Calculated properties

Compound, Space group, System, Functional, E_ads of CO (HSE06) [eV]
rhombohedral TlPrS2, #166, (0001) surface, the study of adsorption in HSE06 (starting from r2SCAN+rVV10's structures), -0.07